Computed values

dried amorphous SiO2, with strained, exposed Si and 1.4 free OH per nm², reaction Mo(CO)6 → MoC6O6* (in which the surface's Si-O bond parts), 1.45 nm² cell; r2SCAN+rVV10 (remark: this method missed its lab check on barriers; one patch of a glass that a learned potential made; the slab has a lower form); energy barrier with respect to the adsorbed state: 1.40 eV; E_TS − E(separated reactants): 0.73 eV
H-terminated Si(110) (one H per surface Si atom), etch step F2(g) → F (on the site's neighbour H) + F (on the site's own Si), with the surface's Si-H parted, which frees HF (the first reaction of F2 near the Si-Si back bond of (*Si)(*SiH)2SiH), 1.25 nm² cell; r2SCAN+rVV10 (remark: this method missed its lab check on barriers; another bond may react more easily; no saddle was found); reaction barrier relative to the initial structure of the pathway: 0.00 eV
Si0.5Ge0.5(100)-(2×1) surface, each dimer atom capped by one Cl, etch step (*Si)GeCl3 + HCl(g) → *SiH + GeCl4(g) (HCl breaking the last Ge-Si back bond; once the site has reacted with 2 Cl2), at a site where one Ge atom starts bonded to Cl at 2.17, Cl at 2.17, Cl at 2.17, Si at 2.52 Å, 1.22 nm² cell; r2SCAN+rVV10 (remark: this method missed its lab check on barriers; a barrierless path may exist; a higher saddle may lie on the way; includes the strain of a crowded layer; one random arrangement of the alloy; the saddle covers only a later part of the step); reaction barrier with respect to the adsorbed reactant: 0.60 eV; transition-state energy vs. reactants at infinite separation: 0.40 eV; highest overall barrier between any state and a later state, with the desorption step counted: 0.60 eV
clean (110) surface of tungsten, reaction Hf(NEtMe)4 → C12H31HfN4* + H* (by C-H scission; Hf(NEtMe)4 = tetrakis(ethylmethylamido)hafnium) at a full inhibitor layer of (dimethylamino)trimethylsilane (bound by SiMe3(NMe2) → SiC5H14N* + ½ H2; 2.0 per nm²), 1.48 nm² cell; optB88-vdW//r2SCAN+rVV10 (remark: not checked against measurements; its electronic state is in doubt; the inhibitors move aside, over an unknown barrier); energy barrier with respect to the adsorbed state: 1.43 eV
bare TiN(100), reaction [C5H7O2]* + WCl5 → Cl* + [C5H7O2]WCl4* at a full inhibitor layer of acetylacetone (enol) (bound by Hacac → C5H7O2* + ½ H2; 3.4 per nm²), 1.78 nm² cell; optB88-vdW//r2SCAN+rVV10 (remark: not checked against measurements; the adsorbed precursor is ionized, so this holds only at about one per cell); energy barrier with respect to the adsorbed state: 2.24 eV
4H-SiC (0001) surface with the remaining sites H-covered, reaction SiHCl(g) → SiHCl* (addition to dangling bonds; the Si atom bridges the two sites) at two neighbouring top atoms (bare Si and bare Si), 0.98 nm² cell; r2SCAN+rVV10 (remark: this method missed its lab check on barriers; a spin crossing wasn't calculated; no saddle was found); E_a from the start of the path: 0.00 eV
amorphous HfO2 (6.7 F nm⁻²), ligand transfer F* + HCOOH → HCOO* + HF, which hands HCOO to a top Hf atom (originally bonded to 5 F and 1 O), 1.19 nm² cell; RPBE//r2SCAN+rVV10 (remark: r2SCAN+rVV10 missed its lab check on barriers; a lower path may exist; one patch of a glass that a learned potential made; the barrier may be largely the molecule's release from another site; the surface is metastable, as it has a lower form); reaction barrier with respect to the adsorbed reactant: 1.18 eV; transition-state energy vs. reactants at infinite separation: 0.43 eV; transition-state energy relative to the adsorbed products: 0.33 eV; highest overall barrier between any state and a later state, with the desorption step counted: 1.18 eV
a-Ta2O5 (4.7 OH/nm²), reaction O-H* + HfCpCl3 → O-Hf(C5H5)Cl2* + HCl (HfCpCl3 = trichloro(cyclopentadienyl)hafnium), 1.27 nm² cell; optB88-vdW//r2SCAN+rVV10 (remark: r2SCAN+rVV10 missed its lab check on barriers; includes a surface proton's move; one patch of a glass that a learned potential made; other bonds change too; the slab has a lower form); energy barrier with respect to the adsorbed state: 0.88 eV
amorphous Al2O3 with 7.2 OH per nm², reaction OH* + PhSH → SPh* + H2O (PhSH = benzenethiol), 1.11 nm² cell; optB88-vdW//r2SCAN+rVV10 (remark: r2SCAN+rVV10 missed its lab check on barriers; a lower path may exist; one patch of a glass that a learned potential made; the slab has a lower form); energy barrier with respect to the adsorbed state: 0.86 eV; E_TS − E(separated reactants): -0.32 eV
amorphous Si3N4 with 4.3 NH2 and 4.3 NH per nm², carrying the product of Ru(chd)(CO)3 → Ru(chd)(CO)2* + CO, reaction Ru(chd)(CO)2* + H2 → Ru(chd)(CO)(H2)* + CO (with the co-reactant's H-H bond parted), 1.16 nm² cell; HSE06-D3(BJ)//r2SCAN+rVV10 (remark: not checked against measurements; a lower path may exist; its edge-sharing tetrahedra may be unusually reactive; one patch of a glass that a learned potential made; the slab has a lower form); energy barrier with respect to the adsorbed state: 1.80 eV; E_TS − E(separated reactants): 1.62 eV
amorphous Y2Si2O7, reaction Si-O + H2O → Si-OH + H-O of one molecule with one Si-O bond, at one 1.64 Å bond picked as typical, with the attacked Si bonded to 4 O, and the leaving O to 1 Si and 2 Y at angles of 97° and 124° to the bond; r2SCAN+rVV10 (remark: barely checked against measurements; a learned potential made the glass; other bonds change too; probably about 0.2 eV too low, to judge by coupled cluster on molecules; the search is unsure in glasses with a metal; the highest of 2 saddles; includes the molecule's move from another atom, where it may react more easily; a higher saddle may lie on the way); barrier height from the molecule's lowest-energy configuration adjacent to the bond: 1.48 eV
bare palladium (111) facet, etch step NF3(g) → F (on 3 Pd) + NF2 (on 1 Pd) (NF3 breaking its N-F bond), 1.05 nm² cell; rev-vdW-DF2//r2SCAN+rVV10 (remark: not checked against measurements; its electronic state is in doubt); reaction barrier with respect to the adsorbed reactant: 0.12 eV; transition-state energy vs. reactants at infinite separation: -0.11 eV; barrier height for the reverse reaction: 1.35 eV; highest overall barrier between any state and a later state on the energy profile: 0.12 eV
clean (111) surface of copper, reaction RuO4 → RuO4* (between the inhibitors) at a full inhibitor layer of butanoic acid (bound by nPrCOOH → C4H7O2* + ½ H2; 6.1 per nm²), less one molecule per cell,, 1.48 nm² cell; r2SCAN+rVV10 (remark: not checked against measurements; the adsorbed precursor is ionized, so this holds only at about one per cell; the inhibitors move aside, over an unknown barrier; the top may be a constrained point on the way into the layer); energy barrier with respect to the adsorbed state: 0.17 eV
bare AlAs(110), reaction In(CH3)3(g) → In(CH3)2* + CH3* (dissociative adsorption; In(CH3)2 goes to the As atom and CH3 to the Al atom) at two bonded surface atoms (bare Al and bare As), 1.36 nm² cell; r2SCAN+rVV10 (remark: this method missed its lab check on barriers; a lower path may exist; no saddle was found); E_a from the start of the path: 0.00 eV
Ge(100) 2×1 with both atoms of every dimer bearing one Cl, etch step (*Ge)GeCl3 → *GeCl + GeCl2(g) (GeCl2 leaving; once the site has reacted with 2 HCl), 1.28 nm² cell; r2SCAN+rVV10 (remark: this method missed its lab check on barriers; includes the strain of a crowded layer); activation energy barrier: 0.99 eV; transition-state energy relative to the adsorbed products: 0.77 eV
clean platinum (111) surface, reaction RuCp2 → Ru(C5H5)* + C5H5* (dissociative adsorption), 1.07 nm² cell; r2SCAN+rVV10 (remark: this method missed its lab check on barriers; a higher saddle may lie on the way; its electronic state is in doubt; the saddle covers only a later part of the step); E_a from the start of the path: 0.39 eV; saddle-point energy relative to the separated reactants: -1.71 eV; reverse activation barrier E_a(rev): 0.96 eV; energetic span δE, max(E_j − E_i) with state j after state i: 0.39 eV
clean (001) surface of C54-type TiSi2, reaction MoO2Cl2 → MoOCl* + O* + Cl* (in which further bonds part too), 1.57 nm² cell; optB88-vdW//r2SCAN+rVV10 (remark: r2SCAN+rVV10 missed its lab check on barriers; a lower path may exist; other bonds change too; the slab has a lower form); energy barrier with respect to the adsorbed state: 0.27 eV; E_TS − E(separated reactants): -4.95 eV
clean (110) surface of molybdenum, reaction Mo(PhEt)2 → C16H19Mo* + H* (by C-H scission; Mo(PhEt)2 = bis(ethylbenzene)molybdenum) at a full inhibitor layer of butanethiol (bound by BuSH → C4H9S* + ½ H2; 5.9 per nm²), less one molecule per cell,, 1.54 nm² cell; r2SCAN+rVV10 (remark: not checked against measurements; an unconfirmed saddle); energy barrier with respect to the adsorbed state: 1.85 eV
phosphosilicate glass (PSG) with P:Si = 1:8 (Si32P4O74 model), reaction Si-O + H2O → Si-OH + H-O of one molecule with one Si-O bond, at one 1.62 Å bond picked as typical, with the attacked Si bonded to 4 O, and the leaving O to 2 Si at an angle of 137° to the bond; rev-vdW-DF2 on r2SCAN+rVV10 geometries (remark: barely checked against measurements; the glass is a bond-switching model; probably about 0.2 eV too low, to judge by coupled cluster on molecules); barrier height from the molecule's lowest-energy configuration adjacent to the bond: 1.72 eV
AlN(10-10), with one NH2 on each top Al and one H on each top N, reaction N-H* + MoO2Cl2 → N-MoO2Cl* + HCl (first ligand exchange), 0.93 nm² cell; RPBE//r2SCAN+rVV10 (remark: r2SCAN+rVV10 missed its lab check on barriers; a lower path may exist); activation energy with respect to the adsorbed reactant: 0.48 eV; saddle-point energy relative to the separated reactants: 0.37 eV; energy barrier of the reverse surface reaction, from adsorbed products: 0.49 eV; energetic span δE, max(E_j − E_i) with state j after state i, desorption included: 0.69 eV
six-coordinate site of α-AlF3(01-12), ligand transfer F* + GeCl4 → Cl* + GeFCl3, which hands Cl to a top Al atom (originally bonded to 6 F), 1.92 nm² cell; RPBE//r2SCAN+rVV10 (remark: r2SCAN+rVV10 missed its lab check on barriers; a lower path may exist; the barrier may be largely the molecule's release from another site; the saddle may be that of another motion); reaction barrier with respect to the adsorbed reactant: 0.74 eV; transition-state energy vs. reactants at infinite separation: 1.07 eV; transition-state energy relative to the adsorbed products: 0.73 eV; highest overall barrier between any state and a later state, with the desorption step counted: 1.07 eV
otherwise H-terminated GaN(0001) with one In atom substituted at the nearest equivalent top-layer site not bonded to the reaction site, reaction NH2* + H* → NH3(g) (recombinative desorption) at two neighbouring top atoms (Ga-NH2 and Ga-H), H on three top atoms in four, 1.05 nm² cell; r2SCAN+rVV10 (remark: this method missed its lab check on barriers); barrier height: 1.34 eV; energy barrier of the reverse surface reaction, from adsorbed products: 0.43 eV; energetic span δE, max(E_j − E_i) with state j after state i, desorption included: 2.56 eV
OH-terminated anatase TiO2(001) with 4.7 terminal OH groups per nm², reaction O-Ti(NMe2)3* + H2O → O-Ti(NMe2)2(OH)* + HNMe2 (co-reactant's ligand exchange; following O-H* + Ti(NMe2)4 → O-Ti(NMe2)3* + HNMe2; the grafted Ti is bonded to one O of the surface), 1.28 nm² cell; r2SCAN+rVV10 (remark: this method missed its lab check on barriers; a barrierless path may exist; a higher saddle may lie on the way; a lower path may exist); activation energy with respect to the adsorbed reactant: 0.77 eV; saddle-point energy relative to the separated reactants: 0.07 eV; energy barrier of the reverse surface reaction, from adsorbed products: 0.93 eV
clean InP(001) with the (2×4) mixed-dimer reconstruction, reaction PH2C(CH3)3(g) → PHC(CH3)3* + H* (dissociative adsorption; PHC(CH3)3 goes to the In atom and H to the P atom) at the two atoms of one dimer (bare In and bare P), 2.77 nm² cell; HSE06-D3(BJ)//r2SCAN+rVV10 (remark: r2SCAN+rVV10 missed its lab check on barriers); activation energy with respect to the adsorbed reactant: 1.22 eV; saddle-point energy relative to the separated reactants: 0.02 eV; reverse activation barrier E_a(rev): 1.01 eV